Simulation summary

PBEsol predicts that TiMnSb (010) in No. 62 (slab thickness = 7.6 Å) (remark: doubtful) has an electronic density of states near the Fermi level (within about 0.2 eV) of 0.878 states/eV per atom, a spin polarisation in the vicinity of the Fermi level of -30.07 % and a largest local magnetic moment (spin contribution) of 3.120 μB.
HSE06 gives LaPt2Zn2 (100) in No. 139 (slab thickness = 6.0 Å) (remark: doubtful) an electronic density of states near the Fermi level (within about 0.2 eV) of 0.246 states/eV per atom.
vdW-DF3-opt2 predicts that Pd2Ni3GeSi3 (010) in No. 38 (slab thickness = 5.4 Å) has an electronic density of states near the Fermi level (within about 0.2 eV) of 0.641 states/eV per atom.
r2SCAN gives the (110) surface of orthorhombic NiGe in Pnma (8.7 Å film) an electronic density of states near the Fermi level (within about 0.2 eV) of 0.431 states/eV per atom.
PBEsol gives Sc3NiC4 (100) in No. 71 (slab thickness = 3.4 Å) an electronic density of states near the Fermi level (within about 0.2 eV) of 0.546 states/eV per atom.
vdW-DF3-opt1 predicts that Ti2Mo2N3 (100) in No. 139 (slab thickness = 8.4 Å) has an electronic density of states near the Fermi level (within about 0.2 eV) of 0.512 states/eV per atom.
PBEsol predicts that YTiGe in No. 139 has an electronic density of states near the Fermi level (within about 0.2 eV) of 1.151 states/eV per atom, a spin polarisation in the vicinity of the Fermi level of -15.82 % and a largest local magnetic moment (spin contribution) of 0.703 μB.
PBEsol predicts that Pd8AgZn2 (100) in No. 12 (slab thickness = 6.5 Å) (remark: doubtful: the average over energy may be far from the value at the Fermi level itself, and can even change the other way) has an electronic density of states near the Fermi level (within about 0.2 eV) of 0.978 states/eV per atom.